Simulation summary

Within PBEsol, Rb$_{2}$Cd$_{2}$SnTe$_{4}$ in C2/m is found to have a compression modulus of 21 GPa.
Ti$_{2}$PdN in R3m was studied in PET-OMAD-S (machine-learned potential), where its compression modulus equals 189 GPa.
Within HSE06, Cd$_{2}$Be$_{4}$S$_{3}$Se$_{3}$ in P3m1 is found to have a compression modulus of 71 GPa.
Within PBEsol, the potassium rubidium silver antimonide KRb₂Ag₃Sb₂ in R-3m, rhombohedral is found to have a compression modulus of 20 GPa.